According to PBE0-D3(BJ)//ωB97X-D3(BJ), the gas-phase dissociative ionization e⁻ + GaEt2Cl → GaEt2⁺ + Cl + 2 e⁻ (remark: not checked against measurements) has a thermochemical threshold energy at 0 K of 10.42 eV.
According to B2GP-PLYP-D3(BJ)//ωB97X-D3(BJ), the gas-phase electron-impact dissociative ionization MoH(CO)₅ + e⁻ → H⁺ + Mo(CO)₅ + 2e⁻ (remark: not checked against measurements) has a thermochemical threshold energy at 0 K of 14.94 eV.
At the B2GP-PLYP-D3(BJ)//ωB97X-D3(BJ) level, electron ionization of gaseous Sn(NH₂)₂ with neutral loss of Sn(NH₂) to leave NH₂⁺ and 2 free electrons (remark: not checked against measurements) shows a thermochemical threshold energy at 0 K of 14.29 eV.
At the ωB97M-V//ωB97X-D3(BJ) level, the gas-phase dissociative ionization e⁻ + GaMeF → GaMe⁺ + F + 2 e⁻ (remark: not checked against measurements) shows a thermochemical threshold energy at 0 K of 11.79 eV.
At the r2SCAN-D4//ωB97X-D3(BJ) level, the gas-phase ion-pair formation e⁻ + GaMe(OEt) → Ga(OEt)⁺ + CH3⁻ + e⁻ (remark: not checked against measurements) shows a thermochemical threshold energy at 0 K of 9.83 eV.
At the CCSD(T)//ωB97X-D3(BJ) level, the gas-phase dissociative electron attachment e⁻ + InH(OMe)2 → InH(OMe)⁻ + OCH3 (remark: not checked against measurements) shows a thermochemical threshold energy at 0 K of 1.35 eV.
At the CCSD(T)//ωB97X-D3(BJ) level, the gas-phase ion-pair formation e⁻ + GaMe(OiPr) → Ga(OiPr)⁺ + CH3⁻ + e⁻ (remark: not checked against measurements) shows a thermochemical threshold energy at 0 K of 9.77 eV.
According to CCSD(T)//ωB97X-D3(BJ), the gas-phase dissociative ionization e⁻ + SiH2(nBu) → SiH2⁺ + nBu + 2 e⁻ (remark: not checked against measurements) has a thermochemical threshold energy at 0 K of 11.70 eV.